Computed values

crystal & symmetry & functional & maximum phonon energy [meV] \\
\hline
Rb₂Hg₇ & P-3m1 & PBEsol + spin-orbit coupling & 11 \\
SmRh₃C & Pm-3m & r²SCAN & 73 \\
TiW & Amm2 & r²SCAN & 36 \\
SrMg12 & I4/mmm & r²SCAN & 42 \\
Nb6Zn7 & R-3m & r²SCAN & 37 \\
Er₅Si₃ & P6₃/mcm & r²SCAN & 37 \\
SrAg₅ & P6/mmm & r²SCAN & 25 \\
Ta5As4 & I4/m & PBEsol + spin-orbit coupling & 32 \\
ZrSi2-type TiGe₂ & - & r²SCAN & 35 \\
TiP-type ZrAs & - & r²SCAN & 33 \\
Ca₂PtGe₃ & P6/mmm & PBEsol + spin-orbit coupling & 34 \\
V₆SnSb & Pm-3 & r²SCAN & 34 \\